Task: estimate the r2SCAN meta-GGA result for a substitutional In atom next to a substitutional Si atom in Ge (defect charge -1, lattice constants taken from experiment) (remark: such values missed their lab check; one k-point can split like atoms by about 0.3 eV).
Answer: initial-state Ge 2p core-level shift (CLS) in binding energy vs. pristine bulk, mean over 3 atoms 3.0 Å from the defect centre -0.28 eV, initial-state Ge 2p core-level shift (CLS) in binding energy vs. pristine bulk, mean over 3 atoms 3.2 Å from the defect centre -0.67 eV, initial-state Ge 2p core-level shift (CLS) in binding energy vs. pristine bulk, mean over 5 atoms 4.1 Å from the defect centre -0.14 eV, initial-state Ge 2p core-level shift (CLS) in binding energy vs. pristine bulk, mean over 2 atoms 4.2 Å from the defect centre -0.26 eV and initial-state Ge 2p core-level shift (CLS) in binding energy vs. pristine bulk, mean over 3 atoms 5.0 Å from the defect centre -0.19 eV